Simulation summary

GGA-PBEsol predicts that V3Mo2Rh (P4/mmm, no. 123) has a DOS within ~0.4 eV of EF of 0.902 states/eV per atom.
OFR2 gives the point defect Fe_V in Cr3Si-type V3Pt (1-in-24 replacement) a DOS within ~0.4 eV of EF of 1.152 states/eV per atom, a spin polarization near the Fermi level of -0.08 %, a total magnetization of the cell of 3.165 μ_B and a largest atomic spin magnetic moment of 2.075 μ_B.
r²SCAN gives the point defect O_N (site 3 of 4) in Hf3Ti5N8 (R-3m, no. 166) (4.17% O doping) a DOS within ~0.4 eV of EF of 0.374 states/eV per atom.
GGA-PBEsol predicts that the point defect v_Cs^{×} in Cs2NaTiF6 (Fm-3m, no. 225) (supercell of 30 atoms) has a DOS within ~0.4 eV of EF of 0.450 states/eV per atom, a spin polarization near the Fermi level of 78.69 %, a total magnetization of the cell of 2 μ_B and a largest atomic spin magnetic moment of 0.605 μ_B.
HSEsol gives MgAu4CuAl2 (R-3m) (remark: doubtful) a DOS within ~0.4 eV of EF of 0.206 states/eV per atom.
SOGGA11 gives the point defect Pd_Rh in BaRhB (P4/nmm, no. 129) (1-in-8 replacement) a DOS within ~0.4 eV of EF of 0.632 states/eV per atom.
rMGGAC predicts that Ta4WC2N3 (P3m1, no. 156) has a DOS within ~0.4 eV of EF of 0.269 states/eV per atom.
LDA predicts that the point defect v_Ti^{×} in TiRhCu4 (F-43m, no. 216) (supercell of 24 atoms) has a DOS within ~0.4 eV of EF of 0.636 states/eV per atom.
BLYP predicts that TaMoIr4Co2 (Pm, no. 6) has a DOS within ~0.4 eV of EF of 0.711 states/eV per atom.
BEEF-vdW gives the point defect v_Te^{×} in Pt2Te3 (R-3c, no. 167) (supercell of 30 atoms) a DOS within ~0.4 eV of EF of 0.507 states/eV per atom.
GGA-PBEsol predicts that TiPtAl5 (P4/mmm, no. 123) has a DOS within ~0.4 eV of EF of 0.505 states/eV per atom.
r²SCAN gives Ta6Nb5 (C2/m, no. 12) a DOS within ~0.4 eV of EF of 1.304 states/eV per atom.